Calculated properties

| Crystal | Symmetry | System | Theory | Remark | Result |
|---|---|---|---|---|---|
| fourth intermediate in the aqueous cleavage of the Si-O bond of Si(OH)F2-OSi(OH)3 (a cluster model of SiO2) by two HF | - | 3 further explicit waters, etchant at 1 mol/L, its parts already together, associative path; at this point: adduct | B3LYP-D4/C-PCM | - | Si-O distance (bond to the leaving group) 1.909 Å |
| N2O* on Ru(0001) bearing 3.1 pre-adsorbed N,N′-dimethylacetamidinate (Me-amd) ligands per nm² | - | 1.59 nm² cell, Me-amd: N,N'-dimethylacetamidinate | optB88-vdW//rev-vdW-DF2 | the same calculation in rev-vdW-DF2 missed its lab check on clean surfaces | adsorption energy (negative if bound) -1.21 eV |
| amorphous indium-zinc oxide (1:2 In:Zn) | - | O atom (neighbours Zn at 1.83 Å (which has 4 O), Zn at 1.89 Å (4 O), Zn at 1.95 Å (4 O), Zn at 2.13 Å (5 O)), defect-free, quenched sample 6, 1 eV broadening, energy scale calibrated to ZnO's measured peak | r2SCAN with a full core hole | not checked against measurements; a learned potential made the glass | peak cross-section of the O K-edge absorption (1st of 4 peaks) 1.10 Mb; peak cross-section of the O K-edge absorption (2nd of 4 peaks) 0.94 Mb; peak cross-section of the O K-edge absorption (3rd of 4 peaks) 0.46 Mb; peak cross-section of the O K-edge absorption (4th of 4 peaks) 0.48 Mb |
| heavily doped BAs (F-43m) with 1.56% substitution of B by Zn ([Zn] = 5.7×10²⁰ cm⁻³) | - | periodic array of neutral dopants, at the undoped r2SCAN lattice, no spin-orbit coupling | TASK on r2SCAN geometries | not checked against measurements | shift on doping of the lowest level into which the valence band edge splits -0.717 eV; spectral weight of the lowest level into which the valence band edge splits 12 %; shift on doping of the second-lowest level into which the valence band edge splits 0.165 eV; spectral weight of the second-lowest level into which the valence band edge splits 86 % |
| magnesium zinc selenide (MgZnSe2) | No. 115 | Ag on the Mg site (AgMg), an ordered alloy | DD-RSH-CAM | less sure for a partly filled d or f shell; a lower state may be missing; this method missed its lab check | transition level above valence band (+1/0) 0.47 eV; transition level below conduction band (+1/0) 3.28 eV; transition level above valence band (0/-1) 1.02 eV; transition level below conduction band (0/-1) 2.73 eV |
| product complex of the gas-phase protolysis Ru(C2H5)Cp(CO)2 + CH3SH → Ru(C2H5)(CH3S)(CO)2 + CpH | - | singlet | ωB97X-D3(BJ) | - | Ru-C distance (bond that the reaction breaks) 2.38 Å; Ru-C Mayer bond order (bond that the reaction breaks) 0.78; H-S distance (bond that the reaction breaks) 2.94 Å; H-S Mayer bond order (bond that the reaction breaks) 0.00; Ru-S distance (bond that the reaction forms) 2.39 Å; Ru-S Mayer bond order (bond that the reaction forms) 0.94 |
| reaction SiH3Cl* → SiH3* + Cl* on Si-terminated tetragonal MoSi2(112) precovered with 1.8 C6H6 per nm² | - | 1.65 nm² cell | harmonic transition-state theory on optB88-vdW//rev-vdW-DF2 | the same calculation in rev-vdW-DF2 missed its lab check on clean surfaces' barriers | log10 of the forward rate constant in s⁻¹ (200 °C) 4.1; log10 of the forward rate constant in s⁻¹ (300 °C) 5.3; log10 of the forward rate constant in s⁻¹ (400 °C) 6.2; log10 of the reaction probability per collision from the gas (300 °C, if the layer doesn't block it) -5.1 |
| adsorbed Pt atom (Pt_ad) on free-standing monolayer 1T-ZrSe2 | - | - | dielectric-dependent range-separated hybrid r2SCAN | depends on the cell's size; a charge is only barely stable; such values missed their lab check | transition level above valence band (-1/-2) 1.79 eV; transition level below conduction band (-1/-2) 0.04 eV; transition level relative to the vacuum level (-1/-2) -4.71 eV |
| a-InGaZnO (In:Ga:Zn = 1:3:6) | - | O atom (bonded to 2 Ga and 1 Zn; 2.06 Å from the defect) at an O vacancy (charge +2; the missing O was bonded to 1 In, 1 Ga and 2 Zn; nearest metals Ga at 2.2 Å, Zn at 2.2 Å, Zn at 2.3 Å, In at 2.5 Å and Zn at 2.9 Å) | LAK on r2SCAN geometries | such values missed their lab check; a learned potential made the glass | quadrupole coupling C_Q of ¹⁷O 4.55 MHz |
| AlH3(N(CH3)3) adsorbed on Al-terminated RuAl(100) precovered with 5.6 Cl per nm² | - | 1.07 nm² cell | rev-vdW-DF2 | this method missed its lab check on clean surfaces; the search may have missed a lower arrangement of the layer | adsorption energy (negative if bound) -3.17 eV; change in adsorption energy from the clean surface (positive if weaker) -1.06 eV |
| C adlayer on the Al-terminated Ni2Al3(10-11) surface | - | 1.21 nm² cell | RPBE//rev-vdW-DF2 | not checked against measurements; the surface itself rearranges; at best metastable in rev-vdW-DF2; lies above a mixture of thinner and denser layers in rev-vdW-DF2 | mean formation energy per adsorbate (10.8 per nm², against CH4(g) and H2(g)) 2.47 eV |
| clean, symmetrically dimerized (2×1) diamond(100) surface | - | C atom (bonded to 3 H and C; C-C 1.51 Å) of intact adsorbed acetylacetone (enol), coverage 0.99 per nm² | HSE06 ΔSCF on r2SCAN+rVV10 geometries | at best metastable, as a reacted form is lower | core-level C 1s binding energy (from the vacuum level of the adsorbate-free surface, calibrated to one measured line) 289.71 eV; core-level C 1s binding-energy shift (relative to the substrate's own line) -1.29 eV |
| breakdown of W(CO)3 already adsorbed on tungsten (110) into W(CO)2* and CO* | - | - | optB88-vdW//rev-vdW-DF2 | this method puts whole depositions too far uphill | reaction energy (each species adsorbed separately) -0.08 eV |
| HfBr4/(CH3)3CNH2 thermal ALD of HfN (HfBr4 dosed first) on Hf/N-terminated HfN(100) | - | doses: 10 Pa for 2 s then 100 Pa for 10 s, with 5 s purges | a mean-field microkinetic model on rev-vdW-DF2 (worse than guessing on published processes) | this model missed its lab check; the model lacks some of a nitride's states, so a lack of growth may be false; no growth of HfN; that may be false, as this functional puts deposition too far uphill | net Hf growth per cycle (100 °C) 0.00 atoms/nm²; net N growth per cycle (100 °C) 0.00 atoms/nm²; net Hf growth per cycle (200 °C) 0.00 atoms/nm²; net N growth per cycle (200 °C) 0.00 atoms/nm²; net Hf growth per cycle (300 °C) 0.00 atoms/nm²; net N growth per cycle (300 °C) 0.00 atoms/nm² |
| C_Si–F complex near the interface between SiO2 and the polar faces of 4H-SiC | - | 0.8 Å into the 4H-SiC from interface 1, the Si face, (0001), of 4H-SiC against SiO2 | HSE | one site in one model | net spin moment (charge state +1) 0.00 μB |
| intermetallic Ru2Al3 | No. 139 | Ar diffusing interstitially | PBEsol on rescaled r2SCAN geometries | not checked against measurements; the small cell strains the interstitial, raising its energy; the small cell strains the saddle, raising its energy; a lower path may have been missed | migration barrier for diffusion within the (001) plane (without zero-point energy) 0.55 eV; migration barrier for diffusion within the (001) plane (with zero-point energy from r2SCAN) 0.55 eV |
| molybdenum | No. 229 | ordered alloy with Ta substituting for 1 of 16 Mo atoms, neutral Mo15Ta cell of symmetry Pm-3m, in tension along [100], other stresses relaxed | r²SCAN | - | distance between the Mo-Mo neighbours that the load stretches most (at 12.5% tensile strain) 3.603 Å; distance between the Mo-Mo neighbours that the load stretches most (at 13.4% tensile strain) 3.650 Å; distance between the Mo-Mo neighbours that the load stretches most (at 15% tensile strain) 3.726 Å; distance between the Mo-Mo neighbours that the load stretches most (at 17.5% tensile strain) 3.856 Å |
| a free-standing (010) film of 6 cation layers cut from antipolar orthorhombic (Pbca) ZrO2 | - | indexed on a 10.1 × 5.3 × 5.1 Å cell, with 2 H2O taken up on each face per 51 Å² cell | LDA on r2SCAN+rVV10 geometries | the same calculation in r2SCAN+rVV10 missed its lab check; the bare film is only metastable | energy change from the bare film (per H2O taken up, negative if favorable) -2.375 eV |
| disilicon dinitride oxide | No. 36 | F on the N site (FN) | r2SCAN with HSE06 band edges | the host's gap may be too narrow; the carriers probably lie mostly on the host's atoms | transition level above valence band (0/-2) 4.79 eV; transition level below conduction band (0/-2) 1.82 eV |
| the reaction (CH3)2NNH2* → N(CH3)2* + NH2* on Rh(111) precovered with 1.9 (Cp) per nm² | - | 1.57 nm² cell | RPBE//rev-vdW-DF2 | the clean surface's cell may differ in width | energy of the transition state less that on the clean surface, both relative to the gas 0.58 eV |
| tungsten trioxide | No. 14 | Mn on the W site (MnW) | HSE | this method missed its lab check | highest stable charge 1 e |
| c-boron nitride | - | Ni on the B site (NiB), net spin 3 μB at charge 0 and 2 μB at charge -1 | r²SCAN | from an extrapolated curve; such barriers missed their lab check, and real ones can be far lower | classical capture barrier from the configuration-coordinate curves (electron capture at charge 0) 2.41 eV |
| 4H-silicon carbide | - | Ge–O complex (GeSi–OC), 4H polytype, charge +1, spin 1/2, on the hexagonal site of C and the quasi-cubic site of Si, about Cs symmetry, nucleus: Si with 4 C at 1.86 to 1.89 Å, 2.96 Å from the atom with the most spin | HSE | the isotropic part lacks core polarization | principal ²⁹Si hyperfine value (smallest in size) -15.3 MHz; principal ²⁹Si hyperfine value (middle in size) -16.3 MHz; principal ²⁹Si hyperfine value (largest in size) -21.0 MHz |
| amorphous Al2O3 with 7.2 OH groups per square nanometer | - | reaction O-H* + SiH3(NiPr2) → O-SiH3* + HNiPr2 (first ligand exchange), 1.11 nm² cell | ωB97M-V//r2SCAN+rVV10 | r2SCAN+rVV10 missed its lab check on barriers; one patch of a glass that a learned potential made | activation barrier (from the adsorbed state) 0.36 eV; transition-state energy (relative to the separated reactants) -0.59 eV; reverse barrier (from the adsorbed products) 0.63 eV; overall barrier (largest rise from any state to a later one, desorption included) 0.47 eV |